Simulation summary

transition state in the aqueous cleavage of the Si-Br bond of Si(SiH3)3-Br (a cluster model of silicon after a halogen's etch) by HF, no further explicit waters, etchant at 1 mol/L, direct path with no adduct; at this point: Si-F forms, Si-Br breaks and H transfer by B3LYP-D4/C-PCM → internuclear distance of the scissile Si–Br bond to the leaving group 2.918 Å, imag. freq. (abs. value) 204 cm⁻¹, length of the forming Si–F bond 2.277 Å, angle between the incoming and leaving groups at the reaction center 65 °
second transition state in the aqueous cleavage of the Si-Br bond of Si(SiH3)3-Br (a cluster model of silicon after a halogen's etch) by HO2⁻ (keeping its O-O bond), 3 further explicit waters, etchant at 1 mol/L, associative path; at this point: Si-Br breaks and H transfer by B3LYP-D4/C-PCM → internuclear distance of the scissile Si–Br bond to the leaving group 3.070 Å, imag. freq. (abs. value) 346 cm⁻¹
gas-phase silylation reaction MoO₂Br₂ + Si₂H₆ → MoO₂(SiH₃)Br + SiH₃Br by ωB97X-D3(BJ) → Si-Br bond length in the second product (bond formed by the reaction) 2.21 Å, Mayer bond index for the Si-Br bond formed in the second product 1.13, Hirshfeld charge of the silicon atom in the second product 0.31 e
transition state of the gas-phase ligand metathesis of SiBr₄ with AlH₃ yielding SiHBr₃ and AlH₂Br, 2-step reaction in the singlet state, step 2 by ωB97X-D3(BJ) → r_Si–Br (bond cleaved in the reaction) 2.54 Å, Si-Br Mayer bond order (bond broken by the reaction) 0.62, r_Al–H (bond cleaved in the reaction) 1.72 Å, Al-H Mayer bond order (bond broken by the reaction) 0.35, d(Si–H) for the bond formed by the reaction 1.58 Å, Si–H Mayer BO (bond made in the reaction) 0.58
formation of SiBr₃ and SiBrCl₃ from SiBr₄ and SiCl₃ via gas-phase abstraction by ωB97X-D3(BJ) → Si-Br bond length in the second product (bond formed by the reaction) 2.18 Å, Mayer bond index for the Si-Br bond formed in the second product 1.25, Hirshfeld charge of the silicon atom in the second product 0.32 e
activated complex in the gas-phase reaction between MoO₂Br₂ and cyclic NHSiH₂NHSiH₂ yielding MoO₂(NHSiH₂NHSiH₂Br)Br, singlet path; second reactant: a molecular model of a silazane ring of two Si; surface modeled: silicon nitride by ωB97X-D3(BJ) → length of the forming Si–Br bond 2.45 Å, Mayer bond order (MBO) of the Si–Br bond being formed 0.65
the reactant complex of the gas-phase reaction MoO2Br2 + cyclo[OSiH2OSiH2OSiH2OSiH2] → MoO2(OSiH2OSiH2OSiH2OSiH2Br)Br, singlet; second reactant: a molecular model of a siloxane ring of four Si; surface modeled: silica by ωB97X-D3(BJ) → d(Si–Br) for the bond formed by the reaction 4.19 Å, Si–Br Mayer BO (bond made in the reaction) 0.00
gaseous SiBr2I2⁻, doublet, anion of: dibromodiiodosilane by ωB97X-D3(BJ) → Si(center)–Br(ligand) distance 2.274 Å, Si(center)–I(ligand) distance 2.642 Å, ∠Br–Si–Br 102 °, angle subtended at Si by Br and I 100 °, ∠I–Si–I 146 °
transition state for the gas-phase silylation reaction ScBr₃ + Si₂H₆ → Sc(SiH₃)Br₂ + SiH₃Br, on the singlet potential energy surface by ωB97X-D3(BJ) → length of the forming Si–Br bond 2.41 Å, Mayer bond order (MBO) of the Si–Br bond being formed 0.73
intermediate in the aqueous cleavage of the Si-Br bond of SiH2(SiH3)-Br (a cluster model of silicon after a halogen's etch) by F⁻, 3 further explicit waters, etchant at 1 mol/L, associative path; at this point: adduct by B3LYP-D4/C-PCM → internuclear distance of the scissile Si–Br bond to the leaving group 2.966 Å, new Si–F bond length 1.699 Å, ∠(new ligand–central atom–leaving group) 178 °
the transition state of the gas-phase ligand exchange SiBr4 + BH3 → SiHBr3 + BH2Br, singlet path by ωB97X-D3(BJ) → length of the Si-Br bond being cleaved 2.43 Å, Mayer bond index of the breaking Si···Br bond 0.70, length of the B-H bond being cleaved 1.27 Å, Mayer bond index of the breaking B···H bond 0.54, length of the forming Si–H bond 1.70 Å, Mayer bond order (MBO) of the Si–H bond being formed 0.41
the transition state of the gas-phase protolysis SiBr4 + HCl → SiBr3Cl + HBr, singlet path by ωB97X-D3(BJ) → length of the Si-Br bond being cleaved 2.51 Å, Mayer bond index of the breaking Si···Br bond 0.75, length of the H-Cl bond being cleaved 1.41 Å, Mayer bond index of the breaking H···Cl bond 0.66, length of the forming Si–Cl bond 2.32 Å, Mayer bond order (MBO) of the Si–Cl bond being formed 0.70
transition state for the insertion reaction SiBr₄ + SiCl₂ → SiBr₃SiBrCl₂ in the gas phase, on the singlet potential energy surface by ωB97X-D3(BJ) → length of the Si-Br bond being cleaved 2.29 Å, Mayer bond index of the breaking Si···Br bond 0.95, forming Si–Si bond length 2.61 Å, Mayer bond index of the incipient Si–Si bond 0.55, length of the forming Si–Br bond 2.67 Å, Mayer bond order (MBO) of the Si–Br bond being formed 0.44
gaseous SiBr(OMe)3, name: bromotrimethoxysilane by ωB97X-D3(BJ) → distance between the silicon and bromine atoms 2.226 Å, Si(center)–O(ligand) distance 1.616 Å, angle subtended at Si by Br and O 109 °, ∠O–Si–O 110 °
exit-channel complex of the gas-phase SiBr₄ + AlCl₃ → SiBr₃Cl + AlBrCl₂ ligand exchange, singlet spin state by ωB97X-D3(BJ) → r_Si–Br (bond cleaved in the reaction) 3.96 Å, Si-Br Mayer bond order (bond broken by the reaction) 0.02, r_Al–Cl (bond cleaved in the reaction) 3.88 Å, Al-Cl Mayer bond order (bond broken by the reaction) 0.00, d(Si–Cl) for the bond formed by the reaction 2.00 Å, Si–Cl Mayer BO (bond made in the reaction) 1.33
gaseous SiBr2 by PBE0-D3(BJ) → R(Si-Br), central atom-ligand 2.246 Å, intrinsic atomic orbital charge on the central Si 0.45 e, Bader partial charge on the Si centre 1.34 e
water-solvated SiH₃-Br, reactant, before attack at the bond written as a dash by B3LYP-D4/C-PCM → internuclear distance of the scissile Si–Br bond to the leaving group 2.266 Å
transition state of the gas-phase ligand metathesis of SiBr₄ with AlCl₃ yielding SiBr₃Cl and AlBrCl₂, on the singlet potential energy surface by ωB97X-D3(BJ) → length of the Si-Br bond being cleaved 2.52 Å, Mayer bond index of the breaking Si···Br bond 0.66, length of the Al-Cl bond being cleaved 2.24 Å, Mayer bond index of the breaking Al···Cl bond 0.73, length of the forming Si–Cl bond 2.35 Å, Mayer bond order (MBO) of the Si–Cl bond being formed 0.66
MoO₂Br₂ + Si(OH)(OSiH₃)₃ → MoO₂(OH)Br + SiBr(OSiH₃)₃ transition state (gas phase), singlet path; second reactant: a molecular model of a lone silanol; surface modeled: silica by ωB97X-D3(BJ) → length of the forming Si–Br bond 2.30 Å, Mayer bond order (MBO) of the Si–Br bond being formed 0.82
gaseous SiBr2I2, name: dibromodiiodosilane by ωB97X-D3(BJ) → Si(center)–Br(ligand) distance 2.189 Å, Si(center)–I(ligand) distance 2.393 Å, ∠Br–Si–Br 109 °, angle subtended at Si by Br and I 109 °, ∠I–Si–I 110 °
first transition state in the aqueous cleavage of the Si-Br bond of Si(SiH3)3-Br (a cluster model of silicon after a halogen's etch) by HF, 1 further explicit water, etchant at 1 mol/L, associative path; at this point: Si-F forms and H transfer by B3LYP-D4/C-PCM → internuclear distance of the scissile Si–Br bond to the leaving group 2.511 Å, imag. freq. (abs. value) 239 cm⁻¹, length of the forming Si–F bond 2.116 Å, angle between the incoming and leaving groups at the reaction center 179 °
gaseous SiBr(NMe2)2⁻, singlet, anion of: bromobis(dimethylamido)silicon by ωB97X-D3(BJ) → distance between the silicon and bromine atoms 2.616 Å, Si(center)–N(ligand) distance 1.779 Å, smallest bromine–silicon–nitrogen angle 96 °, max. bond angle Br-Si-N 97 °, ∠N–Si–N 102 °
transition state for the gas-phase silylation reaction TiBr₄ + Si₂Cl₆ → Ti(SiCl₃)Br₃ + SiBrCl₃, on the singlet potential energy surface by ωB97X-D3(BJ) → length of the forming Si–Br bond 2.40 Å, Mayer bond order (MBO) of the Si–Br bond being formed 0.75
first transition state in the aqueous cleavage of the Si-Br bond of Si(SiH3)3-Br (a cluster model of silicon after a halogen's etch) by NH3, 3 further explicit waters, etchant at 1 mol/L, associative path; at this point: Si-N forms by B3LYP-D4/C-PCM → internuclear distance of the scissile Si–Br bond to the leaving group 2.353 Å, imag. freq. (abs. value) 74 cm⁻¹, length of the forming Si–N bond 3.139 Å, angle between the incoming and leaving groups at the reaction center 174 °